compound	functional	remark	electron barrier [eV]	hole barrier [eV]
interface between HfSi2 and ZnO (10-10)	r²SCAN with HSE06 band edges	this method failed its lab check	-0.44	2.94